Computed values

| formula | functional | energy relative to the initial configuration [eV] |
|---|---|---|
| Si: silicon with 2 Cu and 1 H added, in charge state −1, structure 4676d5 | PBEsol | 0.15 |